We ran r2SCAN on r2SCAN+rVV10 geometries on a C atom (in C4H10AlO; bonded to 3 H and Al) of reacted AlMe2(OiPr) (split into C4H10AlO (on Al and Ru) and CH3 (on Ru)) on pristine RuAl (110) facet (adsorbed at an areal density of 1.00/nm²) (remark: other products may be lower) and found that its ground-state partial charge on C from Bader analysis is -0.68 e.

When a surface Al atom (bonded to 3 N, and to C of the adsorbate; 0.1 Å above the adsorbate-free surface's top heavy atom) beside intact adsorbed C2H4 on pristine AlN (10-10) facet (adsorbed at an areal density of 1.08/nm²) is calculated with r2SCAN ΔSCF on r2SCAN+rVV10 geometries (remark: its lab check passed, but had no case like this; its calibration, in a metal, may not carry over), the Al 2p3/2 core ionization energy (relative to the vacuum level of the surface with no adsorbate, calibrated using one experimental peak) is 77.60 eV.

We ran LAK on r2SCAN geometries on an O atom (of a hydroxyl; neighbours Zn at 1.96 Å (which has 3 O), In at 2.08 Å (6 O); H at 0.970 Å; 0.97 Å from the defect) at an O vacancy holding two H (charge +2; as one H on metal and a hydroxyl; the missing O was bonded to 3 In and 1 Zn; nearest metals In at 2.0 Å, Zn at 2.1 Å, In at 2.3 Å, In at 2.7 Å and Ga at 3.1 Å) in In-Ga-Zn oxide (amorphous, 4:2:3 metal atomic ratio) (remark: such values missed their lab check; a learned potential made the glass) and found that its ¹⁷O quadrupole coupling constant (C_Q) is -6.85 MHz and its asymmetry η_Q of the quadrupole coupling tensor is 0.54.

When a C atom (bonded to H and 2 C) of intact adsorbed acetylacetone (enol) on HfO2 (amorphous, 6.7 surface OH per nm²) (adsorbed at an areal density of 0.84/nm²) is calculated with r2SCAN+rVV10 (remark: one small patch, and a learned potential made the glass), the d(C–H) is 1.08 Å, the d_min(C–C) is 1.37 Å, the length of the longest carbon–carbon bond is 1.42 Å and the z coordinate relative to the highest non-hydrogen atom of the slab without adsorbate is -0.1 Å.

We ran r²SCAN on nitrogen at the oxygen position adjacent to carbon at the oxygen position in alpha-quartz O2Si (space group #154) (charge state 0, C1 symmetry) and found that its carbon–nitrogen bond distance in the defect center is 1.472 Å and its total magnetic moment (spin contribution) is 1 Bohr magnetons.

When CH3Cl adsorbed on the Si-terminated NiSi2(111) surface is calculated with rev-vdW-DF2 (remark: this method missed its lab check on binding energies), the harmonic ΔG_ads at 200 °C, 10 Pa is 0.75 eV, the harmonic ΔG_ads at 300 °C, 10 Pa is 0.94 eV and the harmonic ΔG_ads at 400 °C, 10 Pa is 1.13 eV.

When the etch step *NbO + *F → NbOF(g) (the Nb is an adatom, and takes F from the terrace) on Nb(110) bearing 0.8 terrace F per nm² (1.23 nm² supercell) is calculated with transition-state theory on rev-vdW-DF2//r2SCAN+rVV10 (remark: not checked against measurements; its electronic state is in doubt; the products lie above the transition state), the log10 of the barrier-crossing rate constant in s⁻¹ at 25 °C is 0.5, the log10 of the barrier-crossing rate constant in s⁻¹ at 250 °C is 5.9 and the log10 of the barrier-crossing rate constant in s⁻¹ at 600 °C is 8.7.

We ran HSE06 on r2SCAN geometries on an In atom (bonded to 5 O; 3.52 Å from the defect) at an O vacancy (charge 0; the missing O was bonded to 1 In and 2 Zn; nearest metals In at 1.7 Å, Zn at 1.7 Å, Zn at 2.6 Å, In at 3.5 Å and In at 3.6 Å) in amorphous In-Zn oxide (In:Zn = 5:1) (remark: such values missed their lab check, which had only other elements; a learned potential made the glass) and found that its ¹¹⁵In quadrupole coupling C_Q (eQV_zz/h) is 206 MHz.